With transition-state theory on rev-vdW-DF2//r2SCAN+rVV10, we obtain for the reaction [C6H6N]* + TiI4 → I* + [C6H6N]TiI3 at a full inhibitor layer of aniline (bound by aniline → C6H6N* + ½ H2; 5.4 per nm²) on bare Cu(111) surface (1.48 nm² cell, gas at 10 Pa) (remark: not checked against measurements; a lower path may exist; from a constrained structure, not a true saddle; the final products' energy is unknown; with estimated vibrations) a log10 of the net rate per site in s⁻¹, ignoring competing reactions (250 °C) of -58.5, a log10 of the net rate per site in s⁻¹, ignoring competing reactions (400 °C) of -45.6 and a log10 of the net rate per site in s⁻¹, ignoring competing reactions (550 °C) of -37.4.

Calculations on the reaction Si(OH)(OtBu)3 → Si(OtBu)3* + OH* (Si(OH)(OtBu)3 = tris(tert-butoxy)(hydroxy)silane) at a full inhibitor layer of (dimethylamino)trimethylsilane (bound by SiMe3(NMe2) → SiC5H14N* + ½ H2; 2.0 per nm²), less one molecule per cell, on bare W(110) surface (1.48 nm² cell) with r2SCAN+rVV10 yield a reacting Si-O distance at the transition state of 2.09 Å, a reacting Si-W distance at the transition state of 2.91 Å and a reacting O-W distance at the transition state of 2.19 Å.